* GeH4 on Ir(111) precovered with 0.25 ML O in fcc sites, (2×2) cell, coverage 0.98 per nm², intact: r2SCAN+rVV10 (remark: at best metastable, as a reacted form is lower in r2SCAN+rVV10) shortest nonbonded Ge···Ir distance between adsorbate Ge and surface Ir 3.91 Å, largest Ge-H bond length change upon adsorption 0.005 Å